At the hybrid DFT (HSE06) level, near-interface H interstitial in Si2N2O/Si(001) (1.3 Å into the Si from interface 2, bonded to 2 Si at charge +1, bonded to 1 Si at charge -1) (remark: one site in one model; this method missed its lab check) shows a transition level above valence band of amorphous Si2N2O (0/-1) of 2.74 eV and a transition level below conduction band of amorphous Si2N2O (0/-1) of 2.27 eV.